Crystal & Space group & Case & Method & Remark & Result \\
\hline
Zn4S3Se & P-4m2 & - & MACE-MPA-0 (machine-learned potential) & - & volume 21.0 Å^3/atom \\
La$_{4}$BiS$_{7}$ & P$\bar{4}$m2, no. 115 & under 4 GPa & HSE06 & - & mean density of states in a window of roughly ±0.4 eV centred on E$_{F}$ 0.169 states/eV per atom \\
Y$_{3}$TiCo$_{8}$ & R3m, no. 160 & - & PET-OMat-S (machine-learned potential) & - & ΔH$_{f}$ -0.18 eV per atom \\
In$_{6}$Al$_{2}$N$_{3}$As$_{5}$ & R3m, no. 160 & - & PET-OMat-S (machine-learned potential) & without LO-TO splitting & top zone-centre optical mode 670 cm^-1 \\
Zr$_{2}$Co$_{2}$Ni & Immm, no. 71 & - & EAM (force field) & without LO-TO splitting & top zone-centre optical mode 324 cm^-1 \\
Zr$_{4}$NiSi$_{4}$ & C2/m, no. 12 & - & PET-OMat-S (machine-learned potential) & - & ΔH$_{f}$ -0.93 eV per atom \\
SrPtO$_{3}$ & P6$_{3}$22, no. 182 & lattice fixed to that of CaPtO$_{3}$ & HSE06 & - & mean nearest-neighbor separation 2.078 angstrom; mean distance d$_{avg}$ of the 6 nearest atoms from the Sr site 2.417 angstrom \\
TiRhCoCu & F$\bar{4}$3m, no. 216 & - & r2SCAN & - & density 8.800 g/cm3; mean nearest-neighbor separation 2.558 angstrom; lattice constant a 5.908 angstrom; mean distance d$_{avg}$ of the 8 nearest atoms from the Ti site 2.558 angstrom \\
Mg3Zn3Se5Te & P3m1 & - & PET-OMat-S+D3(BJ) (machine-learned potential) & - & volume 25.2 Å^3/atom \\
C15 TaCr$_{2}$ & - & - & HSE06 & - & Hill-averaged Poisson ratio 0.402; longitudinal wave speed c$_{L}$ in a polycrystal 5.488 km s⁻¹; shear sound speed (polycrystalline) 2.225 km s⁻¹; Debye temperature derived from elastic moduli 315.2 K \\
LaYCo & Immm, no. 71 & - & PBEsol & - & mean density of states in a window of roughly ±0.2 eV centred on E$_{F}$ 0.948 states/eV per atom \\
CuAlS$_{2}$ (copper aluminium disulphide) & P4$_{2}$/m, no. 84 & lattice fixed to that of CuAlSe$_{2}$ & PBEsol & - & single-crystal elastic constant C13 -0.34 GPa; single-crystal elastic constant C33 61.87 GPa; single-crystal elastic constant C44 3.20 GPa; Hill-averaged Poisson ratio 0.144; longitudinal wave speed c$_{L}$ in a polycrystal 2.377 km s⁻¹; shear sound speed (polycrystalline) 1.534 km s⁻¹ \\